{"formula": "(100) Ta5Mo surface", "sg": "C2/m", "case": "9.8 Å slab", "xc": "PBEsol", "calculated E_g [eV]": 0.0}
{"formula": "CuAl8", "sg": "I4/mmm", "xc": "HISS", "calculated E_g [eV]": 0.0}
{"formula": "Mg4Au3In", "sg": "R-3m", "xc": "SG4", "calculated E_g [eV]": 0.0}
{"formula": "CaAu2In2", "sg": "I4/mmm", "xc": "PBEsol", "calculated E_g [eV]": 0.0}